First-principles data

r2SCAN+SOC predicts that the orthorhombic In₂Ba₃Ge₂(100) surface in Immm (11.2-Å-thick slab) has a work function of 3.16 eV.
HSE06+D3 predicts that a freestanding sheet of monoclinic CuTeSeCl in P2₁/c (1 monolayer) has a mean distance to the nearest neighbour of 2.395 Å, a height between the outermost atoms of 2.909 Å, a lattice constant a of 4.981 Å and a lattice constant b of 7.827 Å.
r2SCAN+D3(BJ) gives monoclinic GaAl₅Te₆ in Cm (remark: doubtful) a mean electron effective mass of 0.29 electron masses.
BLYP gives orthorhombic ordered BaSe₀.₅Te₀.₅ in Pmmn (remark: doubtful: it includes the strain energy of another functional's geometry) a formation energy of -2.03 eV per atom.
rMS-RPBEl gives tetragonal Rh₂FeTi₃ in P4/mmm a calculated band gap of 0.00 eV.
PBEsol predicts that the rhombohedral SnMnTl₂Cl₆(112̄0) surface in R3̄ (11.1-Å-thick slab) (remark: not the ground state) has an ionization potential of 5.27 eV.
r²SCAN predicts that the (110) surface of SnSiGe2 in Imm2 (7.8 Å film, hydrogen-capped) has a calculated smallest direct gap of 1.973 eV.
vdW-DF gives the cubic GaCo₂Ir(110) surface in F4̄3m (4.1-Å-thick slab) (remark: doubtful) a spin polarisation near the Fermi level of -62.68 %.
MACE-MPA-0 (machine-learned potential) gives As substituting for S (site 1 of 2) in monoclinic SnPbSSe in Cm (substitution level 1/9) a substitution energy of 1.02 eV.
r2SCAN+D3(BJ)+SOC predicts that Pt substituting for Nb in CrB-type NbB in Cmcm (1 in 14) has a substitution energy of 2.50 eV.
rev-vdW-DF2 predicts that triclinic Bi₅Pd₆AsSb₂ in P1 (dopant pair: middle) (remark: doubtful: it includes the strain energy of another functional's geometry) has an interaction energy of the pair (negative for attraction) of -0.146 eV.
LDA predicts that orthorhombic CoNbTi₂Hf₃Sb₂ in Amm2 has a density of states within about 0.4 eV of the Fermi level of 0.751 states/eV per atom and an energy of mixing from Hf3Ti3CoSb2 and Hf3Nb3CoSb2 in the P-62m structure of -5.991 meV/atom.